Computed values

At the PBEsol level, a (110)-oriented iron diantimonide surface (Pnnm, orthorhombic) (8.6 Å slab) (remark: doubtful) shows an average distance from each atom to its closest neighbor of 2.505 Å, a slab thickness between the outermost nuclei of 7.697 Å and a shortest interatomic distance d_min of 2.493 Å.

According to MACE-MPA-0 (machine-learned potential), the (001) surface of HfGeO4 (I41/a) (10.5 Å film) has a specific surface energy of 0.89 J m⁻².